## bixbyite In2O3 (space group Ia-3, no. 206), substitutional tin impurity at the indium site (Sn_In), site 8a at 0 0 0, in the growth that favours it most
r2SCAN with HSE06 band edges results
remark: Its formation energy is below zero at every Fermi level, so either the crystal takes up this defect in bulk, or a competing phase that would limit it isn't listed
defect formation energy of the +1 charge state for E_F at the valence band edge: -3.06 eV
defect formation energy of the 0 charge state for E_F at the valence band edge: -0.49 eV

## RhMn0.5In0.5 (space group Pm-3m, no. 221), random solid solution
r2SCAN results
volume per atom: 15 Å3/atom